Calculations on a H_i center in trilithium heptaphosphide [P212121, orthorhombic] with r2SCAN with HSE06 band edges (remark: further charges may be stable) yield a (+/-) charge transition level above the VBM of 1.36 eV and a (+/-) charge transition level below the CBM of 1.18 eV.